- CoSe2Zn in P-4m2: vdW-DF2 net magnetization 0.00 Bohr magnetons per atom
- ordered Mg0.5Zn0.5Se in P3m1: PBEsol theoretical energy band gap 1.57 eV
- Cd2O3Te2Zn3 in P1, at the lattice parameters of Mg2Zn3Te2O3: r2SCAN+D3(BJ)-ATM theoretical energy band gap 0.45 eV
- Sn4Zr5 in P63/mcm: PET-MAD-S 1.6 (machine-learned potential) formation energy -0.66 eV per atom
- Hg2MgTe6Zn3 in Pmm2, P = 1 GPa: HSE06 theoretical energy band gap 1.40 eV
- AgNa2PS4 in I-4: PBEsol volume 21.7 Å^3/atom
- Al4CuIrNi4 in Cm, -3% (100) biaxial strain: PET-OMat-S (machine-learned potential) ΔE vs. the undeformed cell 21.52 meV/atom, mean in-plane stress σ∥ (positive = tensile) -9.880 GPa
- AlRu3W4 in Pmmm: PBEsol theoretical energy band gap 0.00 eV
- fcc Ar in Fm-3m: TASK theoretical energy band gap 13.18 eV; vs measured: band gap = 13.85 eV (solid, exciton series limit, solidified gas, electron energy loss)
- Ta4RhSi in I422: MACE-MPA-0 (machine-learned potential) Voigt–Reuss–Hill shear modulus 77.76 GPa, Hill-averaged Young's modulus 212.1 GPa, elastic constant C11 380.1 GPa, elastic constant C12 219.6 GPa, elastic constant C13 200.8 GPa, elastic constant C33 339.5 GPa
- ordered AlP0.5As0.5 in R3m: PET-OMAD-S (machine-learned potential) bulk elastic modulus 76 GPa
- PY2 in P4/nmm: SCAN (remark: doubtful: it includes the strain energy of another functional's geometry) formation energy -1.07 eV per atom
- Ga5Pt2 in R-3m: r2SCAN volume 17.8 Å^3/atom
- ordered Sn0.375Ge0.375Si0.25 in R3m: PBEsol volume 26.2 Å^3/atom
- Bi5PSc6 in C2/m: HSE06 (remark: doubtful: it includes the strain energy of another functional's geometry) formation energy -0.96 eV per atom
- Be6CdHgTe8 in F-43m: SCAN harmonic average of the effective mass of holes over crystal directions 0.261 mₑ, median optical transition energy 5.048 eV